DFT results

breaking of the Mo–O bond in the MoO3 model compound MoO2(OH)-OMoO2OH by the HO2⁻ ion (its O–O bond remaining unbroken) under aqueous conditions, pathway with the entering group first bound to the metal, at 1 M etchant with 3 more explicit waters | ωB97M-V/C-PCM//B3LYP-D4 (remark: this method missed its lab check; the vibrations don't confirm a saddle; includes the metal's uptake of water; the metal may hold too few waters; forms with a further bridge, which can be much lower, were left out) | free energy of the Mo–O bond-forming transition state TS1 relative to the isolated reactants at 25 °C -86.2 kJ mol⁻¹ | TS3 free energy vs. free reactants (Mo-O bond rupture, 25 °C) -80.8 kJ mol⁻¹
atomic N overlayer on Si-terminated PtSi(011), with axes b < a < c, simulation cell of 1.58 nm² in the surface plane | rev-vdW-DF2 (remark: the surface itself rearranges; at best metastable in rev-vdW-DF2; lies above a mixture of thinner and denser layers in rev-vdW-DF2; may be far too high, as forms that rebuild the surface were set aside) | work function at a coverage of 7.6 per nm² 6.11 eV | average net Bader charge on each adsorbate at 7.6 nm^-2 -1.70 e